Calculated properties

diamond (carbon), (111) surface plane, 22.7 Å film, hydrogen-capped by PBE => electron affinity 0.83 eV